According to PBEsol, HfTlAlP$_{2}$ [P$\bar{4}$m2] has a density of 6.375 g/cm³, a mean distance to the nearest neighbour of 2.627 Å, a lattice constant a of 4.042 Å, a lattice constant c of 7.522 Å and a mean distance from the P site to its 4 nearest neighbours of 2.530 Å. According to r2SCAN, Fe$_{4}$AlGaO$_{8}$ [F$\bar{4}$3m] has a net moment of 1.29 μB per atom. According to PBEsol, Ga$_{2}$S$_{3}$ [R$\bar{3}$] has a calculated band gap of 0.18 eV. Measurements on Ga2S3 (Cc) find a band gap of 2.8 eV. At the SevenNet-l3i5 (machine-learned potential) level, cubic perovskite PbHfO$_{3}$ (optimization started from an orthorhombic Pmmm cell) shows a shear modulus (Hill average) of 82.20 GPa, a Young's modulus (Hill average) of 211.6 GPa, an elastic constant C11 of 314.2 GPa, an elastic constant C12 of 91.15 GPa, an elastic constant C44 of 66.91 GPa and an energy relative to the Pm-3m structure of 0.00 meV/atom. At the PET-OMAD-S+D3(BJ) (machine-learned potential) level, Y$_{3}$InGa$_{3}$AlN$_{8}$ [Pm] (under uniaxial strain of +1% in the [001] direction) shows an energy relative to the unstrained cell of 0.477 meV/atom and a uniaxial stress, positive in tension of 1.109 GPa. According to SCAN, L12 Pt3Ag [Pm-3m] has a density of states within about 0.2 eV of the Fermi level of 0.739 states/eV per atom. At the LDA level, FeCoPtNi [Pmmm] shows a volume of 11.5 Å³ per atom. According to LDA, Co$_{3}$Pd$_{2}$Ni$_{2}$ [R3m] has a calculated band gap of 0.00 eV. At the LAK level, hcp Ir [P6$_{3}$/mmc] (+1% (0001) biaxial strain) (remark: doubtful) shows a mean Fermi velocity of 5.018 10⁵ m/s and an energy relative to the unstrained cell of 4.796 meV/atom. At the PBE level, Li$_{5}$AgO$_{2}$S [P4/mmm] (+1.5% axial strain along [100] at fixed cross-section) shows a hole mass (harmonic mean over directions) of 1.143 m_e. At the PBE+U level, GdNb$_{2}$Pd$_{8}$Cu [I4/mmm] shows a volume of 16.3 Å³ per atom. According to PBEsol, Nb2BiCsO7 [P4/mmm] has a mean electron mass of 0.52 electron masses.